Calculated properties

Formula	Symmetry	System	Method	Result	expt.
Cd2Sn2PSb3	C2	-	SevenNet-0 (machine-learned potential)	E_form -0.1 eV per atom	-
KCuBi2S4	P21	Ca substituting for K, 1 in 4	r2SCAN	a-axis length 4.117 Å; b 14.10 Å; lattice parameter c 7.007 Å; average bond length at the dopant site (8 nearest neighbors) 3.117 Å; ΔV/V (per-atom volumes) -2.303 %	-
Ag3AuSe2	I4132	Bi substituting for Se, 6.25% Bi	r2SCAN	a-axis length 10.06 Å; average bond length at the dopant site (7 nearest neighbors) 2.900 Å; ΔV/V (per-atom volumes) 0.963 %	-
(110)-oriented Sc4ZrNi5 surface	No. 123	8.8 Å film	PET-OMat-S (machine-learned potential)	E_surf 1.2 J/m2	-
(001)-oriented IrCo8 surface	No. 139	5.3 Å film	r2SCAN	electron work function 4.6 eV	-
Sc6CrTe2	No. 189	-	HSE12s	density of states within about 0.4 eV of the Fermi energy 0.660 states/eV per atom	-
Ca5Au2	C2/c	(001) surface, 7.6 Å film	r2SCAN	average distance from each atom to its closest neighbor 2.934 Å; z_max − z_min of the slab's atomic positions 6.214 Å; smallest interatomic separation 2.841 Å	-
(101)-oriented Nb5Cr4Fe surface	No. 123	12.0 Å film	r2SCAN	net spin moment 0.6 μB/atom	-
Ca3Zn	Pnma	-	r2SCAN	a-axis length 7.905 Å; b 10.15 Å; lattice parameter c 6.859 Å; crystal density 2.240 g/cm3; average distance from each atom to its closest neighbor 3.077 Å; smallest interatomic separation 3.044 Å	Ca3Zn (Re3B type, Cmcm): density 2.2 g/cm³ (X-ray density, X-ray diffraction)
(100)-oriented SrScAs surface	No. 139	4.4 Å film	HSE06	density of states within about 0.2 eV of the Fermi energy 1.168 states/eV per atom	-
Hg4Po3Te	No. 221	-	PET-MAD-S 1.6 (machine-learned potential)	V/N 30 Å3/atom	-
Sc2IrPd3Si4	No. 21	Ag_Pd center (4-fold site), 1 in 9	HSE06	density of states within about 0.4 eV of the Fermi energy 0.336 states/eV per atom	-